At the DFT (r2SCAN) level, MoN$_{3}$Y (Cmcm, orthorhombic) shows a lowest optical phonon at the zone centre (negative if imaginary) of 94.29 cm⁻¹, a mean lattice thermal conductivity at 300 K of 14.74 W/(m K) and a mean lattice thermal conductivity at 300 K with a single isotope of each element of 14.98 W/(m K). According to MACE-MPA-0+D3(BJ) (machine-learned potential), Ag$_{2}$BGaO$_{4}$ (I$\bar{4}$, tetragonal) ((001) plane strained biaxially by +1.5%) has a lowest optical phonon at the zone centre (negative if imaginary) of 65.19 cm⁻¹. At the DFT (PBEsol) level, ZrNH (F-43m) shows a lowest optical phonon at the zone centre (negative if imaginary) of 351.7 cm⁻¹. According to DFT (r2SCAN), β-TaNO (P21/c) (+2% biaxial strain in the (001) plane, other dimensions held) has a lowest optical phonon at the zone centre (negative if imaginary) of 117.0 cm⁻¹, a mean electronic relative permittivity of 7.866 and a long-wavelength refractive index (mean over directions) of 2.805.